{"formula": "ThTiB4", "sg": "Cmmm", "case": "Lu_Th center, 1-in-4 replacement", "xc": "GGA-PBEsol", "substitution energy [eV]": 0.21}
{"formula": "TiMoSi4(001) surface", "sg": "P2/c", "case": "5.9 Å thick film", "xc": "GGA-PBEsol", "density of states within about 0.2 eV of the Fermi level [states/eV per atom]": 0.567}
{"formula": "Zr3TiPt4Si4", "sg": "Pm", "case": "Ti_Zr^0 center (next to 6 Pt, 5 Si, 2 Ti and 2 Zr), 24-atom cell, μ_i = μ_i(pure element)", "xc": "r²SCAN", "defect formation energy [eV]": 0.58}
{"formula": "hcp Ru", "sg": "P63/mmc", "case": "(10-10) surface, 4.7 Å film", "xc": "PBE+rVV10L", "remark": "doubtful: it includes the strain energy of another functional's geometry", "surface energy [J/m²]": 3.25}
{"formula": "Hg2In(100) surface", "sg": "I4/mmm", "case": "7.3 Å thick film", "xc": "GGA-PBEsol", "mean distance to the nearest neighbour [Å]": 3.035, "distance between the film's outermost nuclei [Å]": 5.388, "shortest distance between two atoms [Å]": 2.995}
{"formula": "Zr3CuPd3Si2", "sg": "P-62m", "xc": "GGA-PBEsol", "density [g/cm³]": 8.193, "mean distance to the nearest neighbour [Å]": 2.557, "lattice constant a [Å]": 6.627, "lattice constant c [Å]": 3.797, "mean distance from Cu to its 9 nearest neighbours [Å]": 2.592, "mean distance from Pd to its 9 nearest neighbours [Å]": 2.771}
{"formula": "SnGeSb4Te2S6", "sg": "Cm", "xc": "SevenNet-0 (machine-learned potential)", "remark": "doubtful: it includes the strain energy of another functional's geometry", "energy of formation [eV per atom]": -0.21}
{"formula": "TiVO4", "sg": "I-4m2", "xc": "GGA-PBE", "volume [Å³ per atom]": 11.3}
{"formula": "ordered Ga0.5Al0.5P", "sg": "R3m", "case": "N_P center (next to 3 Al and 1 P), 1-in-14 replacement", "xc": "MACE-MPA-0 (machine-learned potential)", "substitution energy [eV]": 0.02}
{"formula": "hydrophilite (calcium chloride)", "case": "(010)-oriented surface, 9.6 Å thick film", "xc": "HSE06@PBE", "calculated band gap [eV]": 6.75, "experiment": "bulk CaCl2 (Pnnm): band gap = 10.5 eV (single crystal, XPS and quantum yield)"}
{"formula": "FeCoNi2(110) surface", "sg": "Pmm2", "case": "6.1 Å thick film", "xc": "PET-OMat-S (machine-learned potential)", "surface energy [J/m²]": 2.07}
{"formula": "Ge5Si3", "sg": "P3m1", "case": "neutral Si vacancy (site 2 of 3), 32-atom cell", "xc": "rev-vdW-DF2", "net spin moment of the cell [μB]": 0.001, "largest spin moment on one atom [μB]": 0.000}